First-principles data

[PW91] CdS2Zn (10-10) [P63mc], 10.4 Å thin film: ionization potential (IP) = 5.78 eV
[GGA-PBE] periclase (MgO), (0 0 1) surface, 8.3 Å thin film: ionization potential (IP) = 5.16 eV; vs experiment: MgO (Fm-3m): ionisation energy = 6.7 eV (MIES)
[AM05] ZrO2, (010) film, about 10 Å thick, with Se for the outermost O: ionization potential (IP) = 6.37 eV
[r2SCAN+D4] InSbSe3 [R3m], sheet, 1 layer (remark: doubtful): ionization potential (IP) = 5.47 eV